Calculated properties

Crystal & Symmetry & System & Method & Displacement of surface selenium atoms away from the middle of the slab [angstrom] & Displacement of surface lead atoms away from the middle of the slab [angstrom] \\
\hline
lead(II) selenide & Cmcm & (111) surface plane, PbSe-terminated, with PbSe beneath & r²SCAN+rVV10 & -0.01 & -0.15 \\